DFT results

Compound	Symmetry	System	Functional	Result
BiNiWO6	C2/m, No. 12	-	PBE+U	formation energy -1.64 eV atom⁻¹
Zn4GaAl7	R3m	-	MACE-MPA-0 (machine-learned potential)	elastic stiffness c44 19.23 GPa
ScGaO3	R32, No. 155	(0001) in-plane biaxial strain of -1.2%	PBE	average volume per atom 10.8 Å³ per atom
Nd12Fe2Cd2In	I4/mmm, No. 139	-	PBE	unit-cell parameter a 9.821 angstrom; lattice constant c 10.56 angstrom